Computed values

At the r²SCAN level, an H atom (neighbours In at 1.75 Å (which has 5 O); nearest O at 2.40 and 2.48 Å) at interstitial H (charge -1; as H on metal; nearest metals In at 1.7 Å, Ga at 2.6 Å, In at 2.7 Å, Ga at 2.8 Å and Zn at 2.8 Å) in amorphous In-Ga-Zn oxide (In:Ga:Zn = 1:4:1) (remark: such values missed their lab check, which had only other elements; a learned potential made the glass; usually not the lowest form at this charge) shows a ²H quadrupolar coupling constant (C_Q) of 0.058 MHz and an asymmetry parameter of the nuclear quadrupole interaction of 0.10.

According to LAK on r²SCAN geometries, an H atom (neighbours Zn at 1.61 Å (which has 3 O), Zn at 1.87 Å (4 O); nearest O at 2.69 and 2.83 Å) at an O vacancy holding one H (charge -1; as H on metal; the missing O was bonded to 2 Ga and 2 Zn; nearest metals Zn at 1.8 Å, Zn at 2.2 Å, Ga at 2.7 Å, Ga at 3.1 Å and Ga at 3.4 Å) in In-Ga-Zn oxide (amorphous, 1:3:6 metal atomic ratio) (remark: such values missed their lab check, which had only other elements; a learned potential made the glass; it may ionize in a larger cell; metals trap two of the electrons, and in HSE06 such forms are almost never as stable as charge +1) has a ²H quadrupolar coupling constant (C_Q) of 0.072 MHz and an asymmetry parameter of the nuclear quadrupole interaction of 0.11.